Computed values

Formula	Symmetry	Case	Functional	Remark	Result
Sc3PtAu2In3	P31m, no. 157	Ni dopant on an Au site, on 1 of 6 sublattice sites	HSE06	-	substitutional energy 0.88 eV
LaCrSe3	Pnma, no. 62	-	PBEsol	-	maximum local spin moment 2.869 Bohr magnetons
Sn2Ge5Si5	P-4m2	-	PBEsol	-	calculated E_LUMO − E_HOMO 0.166 eV
RbCuO2	Cmcm	(100) surface, 4.9 Å film	HISS	-	calculated band-gap energy 3.86 eV
Zr5TiC6	C2/m, no. 12	(100) facet, 13.8 Å thin film	PET-OMAD-S (machine-learned potential)	-	surface energy per unit area 1.71 J/m²
GaSnTe	R-3m, no. 166	atomically thin sheet, 1-layer slab	LDA	-	work function 4.38 eV
Pb7STe6	P-1	In substituting for Pb (site 4 of 4), 1 in 14	rMS-RPBEl	doubtful: it includes the strain energy of another functional's geometry	substitutional energy 0.55 eV
GaAl3N3P	Amm2, no. 38	neutral antisite N on the P sublattice, pure-element reservoirs, 64-atom supercell	LDA	doubtful: it includes the strain energy of another functional's geometry	E_form -3.55 eV
Sc4RhPd2Ag	R-3m, no. 166	(10-10) facet, 6.7 Å thin film	r²SCAN+D3(BJ)	doubtful: it includes the strain energy of another functional's geometry	surface energy per unit area 1.79 J/m²
AlN	R3m	C substituting for N (site 2 of 5), 1 in 35	r2SCAN	-	total magnetization of the cell 1 Bohr magnetons; maximum local spin moment 0.423 Bohr magnetons
ordered Cd0.75Hg0.25S	Pm-3m, no. 221	-	r2SCAN	doubtful: the cell and its end members may not have kept one structure	alloy formation enthalpy from the Fm-3m parent compounds CdS and HgS 5.229 meV per atom
CdHg4S2Se3	I-4m2	-	r2SCAN	-	atomic volume 28.1 Å³ per atom